[HSE06] GaN (gallium mononitride), substitutional Ca on the Ga site next to substitutional In on the Ga site, charge 0, spin 1/2, about C1 symmetry, nucleus: Ga with 4 N at 1.93 to 1.95 Å, 4.66 Å from the atom with the most spin (remark: the isotropic part lacks core polarization): Fermi contact term for ⁶⁹Ga = -8.42 MHz, ⁶⁹Ga anisotropic hyperfine parameter b (A∥ = a + 2b) = 3.13 MHz